| compound | space group | method | volume [Å³ per atom] |
|---|---|---|---|
| ordered Cd0.5Zn0.5Se | P3m1, no. 156 | PBE+D3 | 25.8 |
| Mo2LiO4 | Fd-3m, no. 227 | PBEsol | 10.2 |